Calculated properties

formula & space group & theory & enthalpy of mixing ΔH_mix from the Pbcn end members In2O3 and Ga2O3 [meV per atom] \\
\hline
InGaO3 & Pna2_1 & SevenNet-0 (machine-learned potential) & 10.96 \\